compound	symmetry	case	observed	theory	remark	result
Ta2VN3	P3	neutral Ta vacancy (site 4 of 4), 36-atom cell	-	r²SCAN	-	density of states N(E) averaged over approximately E_F ± 0.4 eV 0.245 states/eV per atom
AlN	-	sheet	-	PBE+D3	-	VBM depth below vacuum 5.23 eV
In3Sb2P	I-4m2	-	-	PBE	-	mean atomic volume 33.0 Å³ per atom
HfZrMo4	F-43m	-	-	PBE	-	length of lattice vector a 7.593 Å
TiO2	P42/nmc	-	TiO2 (anatase, I41/amd): hole mass = 0.8 m_e (298 K)	PBEsol	doubtful	orientationally averaged effective hole mass (harmonic average) 1.140 m_0
wurtzite SiC	-	-	a = 3.082, c = 5.039 Å (α, hexagonal)	LDA	-	length of lattice vector a 3.056 Å; c lattice constant 5.016 Å
CdO	P42/mnm	(001) surface, 5.4 Å film	-	r²SCAN+rVV10	-	electron affinity (EA) 4.92 eV
Pb5S3SeTe	R3m	-	-	r²SCAN	doubtful	electron effective mass 0.16 m_0